DFT results

- Pb3S2F2 [I2_13, no. 199]: r2SCAN meta-GGA density 6.42 g/cc, formation energy with respect to competing phases 162 meV atom⁻¹, cohesive energy of the solid 3.60 eV/atom
- KNaCdTe2 [Cmc2_1, no. 36]: r2SCAN+rVV10 density 4.38 g/cc, formation energy with respect to competing phases -32 meV atom⁻¹, cohesive energy of the solid 2.67 eV/atom
- Nb3Sb2Te5 [I-43m]: r2SCAN+rVV10 density 8.06 g/cc, formation energy with respect to competing phases -22 meV atom⁻¹, cohesive energy of the solid 4.34 eV/atom
- BeWN2 [P6_3mc, no. 186]: r2SCAN meta-GGA density 10.35 g/cc, cohesive energy of the solid 6.25 eV/atom
- NdMnGe [P4/nmm, no. 129]: r2SCAN meta-GGA density 6.94 g/cc, formation energy with respect to competing phases -33 meV atom⁻¹, density of states at the Fermi level 0.08 per eV per atom
- Ca16Y31CoO64 [R-3m]: r2SCAN meta-GGA density 4.25 g/cc, formation energy with respect to competing phases 69 meV atom⁻¹, cohesive energy of the solid 6.65 eV/atom
- Ni3Sn [Pmmn, no. 59]: r2SCAN meta-GGA density 9.76 g/cc, formation energy with respect to competing phases 14 meV atom⁻¹, cohesive energy of the solid 4.43 eV/atom, density of states at the Fermi level 0.57 per eV per atom
- Sm2HfN3 [Immm]: r2SCAN meta-GGA density 9.27 g/cc, formation energy with respect to competing phases 265 meV atom⁻¹, density of states at the Fermi level 0.09 per eV per atom
- YTcSi2 [Cmcm, no. 63]: r2SCAN meta-GGA density 5.52 g/cc, cohesive energy of the solid 5.46 eV/atom, density of states at the Fermi level 0.55 per eV per atom
- Pt3Sn4Se4 [P1, no. 1]: r2SCAN meta-GGA density 9.12 g/cc, formation energy with respect to competing phases 19 meV atom⁻¹, cohesive energy of the solid 4.24 eV/atom
- BaW3N6 [P63/mcm]: r2SCAN+rVV10 density 8.65 g/cc, formation energy with respect to competing phases 280 meV atom⁻¹, cohesive energy of the solid 6.09 eV/atom, density of states at the Fermi level 0.64 per eV per atom
- V2O5 (vanadium(V) oxide) [P-4m2, no. 115]: r2SCAN+U density 3.43 g/cc, formation energy with respect to competing phases 12 meV atom⁻¹ [measured: V2O5 (rhombic, Pmmn): density 3.357 g/cm³ (291 K)]
- coloradoite (mercuric telluride): r2SCAN+rVV10 density 7.84 g/cc, cohesive energy of the solid 1.78 eV/atom, density of states at the Fermi level 0.005 per eV per atom [measured: density 8.17 g/cm³, cohesive energy 71.7 kcal/mol]
- K2BeSiS4 [P2/c, no. 13]: r2SCAN meta-GGA density 2.00 g/cc, formation energy with respect to competing phases 24 meV atom⁻¹, cohesive energy of the solid 4.01 eV/atom
- Hg18GeS20 [P-42m, no. 111]: r2SCAN+rVV10 density 7.25 g/cc, formation energy with respect to competing phases 39 meV atom⁻¹, cohesive energy of the solid 2.24 eV/atom
- TaMo13As [P4/nmm, no. 129]: r2SCAN meta-GGA density 10.49 g/cc, formation energy with respect to competing phases 45 meV atom⁻¹, cohesive energy of the solid 5.64 eV/atom, density of states at the Fermi level 0.47 per eV per atom
- In3AlN4 [P3m1]: r2SCAN meta-GGA density 6.22 g/cc, cohesive energy of the solid 4.12 eV/atom
- TiMnFe2Ni4Sb4 [P-42m, no. 111]: r2SCAN meta-GGA density 7.67 g/cc, formation energy with respect to competing phases 67 meV atom⁻¹, cohesive energy of the solid 4.13 eV/atom, density of states at the Fermi level 0.05 per eV per atom
- KTlInAlTe4 [P4/nbm]: r2SCAN+rVV10 density 5.74 g/cc, formation energy with respect to competing phases 1 meV atom⁻¹, cohesive energy of the solid 3.17 eV/atom
- orthorhombic cadmium titanium oxide [Pnma, no. 62]: r2SCAN meta-GGA density 6.30 g/cc, formation energy with respect to competing phases 27 meV atom⁻¹, cohesive energy of the solid 5.38 eV/atom [measured: density 6.5 g/cm³ (orthorhombic, 298 K)]
- TlGeAsO6 [P-31c, no. 163]: r2SCAN+rVV10 density 7.53 g/cc, formation energy with respect to competing phases -23 meV atom⁻¹, cohesive energy of the solid 4.37 eV/atom
- Sc2NiSi6 [Cmmm, no. 65]: r2SCAN meta-GGA density 3.77 g/cc, formation energy with respect to competing phases 73 meV atom⁻¹, cohesive energy of the solid 5.00 eV/atom, density of states at the Fermi level 0.26 per eV per atom
- RaSi2S5 [I-42d]: r2SCAN meta-GGA density 3.49 g/cc, formation energy with respect to competing phases -35 meV atom⁻¹, cohesive energy of the solid 4.47 eV/atom
- V5O9 [P-1]: r2SCAN meta-GGA density 4.38 g/cc, formation energy with respect to competing phases 102 meV atom⁻¹, cohesive energy of the solid 6.06 eV/atom, density of states at the Fermi level 0.10 per eV per atom
- SrZrVGeO [P4/nmm]: r2SCAN meta-GGA density 6.09 g/cc, formation energy with respect to competing phases 70 meV atom⁻¹, cohesive energy of the solid 5.35 eV/atom, density of states at the Fermi level 0.44 per eV per atom
- DyIn3O6 [I2_12_12_1, no. 24]: r2SCAN meta-GGA density 7.38 g/cc, formation energy with respect to competing phases 25 meV atom⁻¹
- Ag5AlTe4 [P1, no. 1]: r2SCAN+rVV10 density 6.81 g/cc, cohesive energy of the solid 3.09 eV/atom
- Sr3In2O6 [R-3c, no. 167]: r2SCAN meta-GGA density 6.00 g/cc, formation energy with respect to competing phases 32 meV atom⁻¹, cohesive energy of the solid 4.95 eV/atom
- V3Pd2C2 [R-3m]: r2SCAN meta-GGA density 8.03 g/cc, formation energy with respect to competing phases 39 meV atom⁻¹, cohesive energy of the solid 5.81 eV/atom, density of states at the Fermi level 0.79 per eV per atom
- BaRh8Ga6Bi2 [P4/mmm, no. 123]: r2SCAN meta-GGA density 10.08 g/cc, cohesive energy of the solid 4.62 eV/atom, density of states at the Fermi level 0.299 per eV per atom
- La5Ni2PtGa2Si3BrF [P3m1]: r2SCAN+rVV10 density 6.72 g/cc, formation energy with respect to competing phases 54 meV atom⁻¹, density of states at the Fermi level 0.54 per eV per atom
- SrCa(O2)2 [C2]: r2SCAN meta-GGA density 3.94 g/cc, formation energy with respect to competing phases 12 meV atom⁻¹, cohesive energy of the solid 4.64 eV/atom